Calculated properties

Calculations on chalcostibite-type CuSbSe2 with DFT-PBEsol yield a lowest zone-centre optic mode frequency (negative when imaginary) of 21.70 cm⁻¹.
With DFT-r2SCAN, we obtain for Li2Tl2STe3 [C2] (-1% biaxial strain in the (001) plane) a lowest zone-centre optic mode frequency (negative when imaginary) of 38.84 cm⁻¹.
With DFT-PBEsol, we obtain for Sr3CuAg2As3 [R32] (-1% biaxial strain in the (10-10) plane) a lowest zone-centre optic mode frequency (negative when imaginary) of 69.41 cm⁻¹.
With HISS, we obtain for Heusler Co2FeGe a lowest zone-centre optic mode frequency (negative when imaginary) of 195.1 cm⁻¹.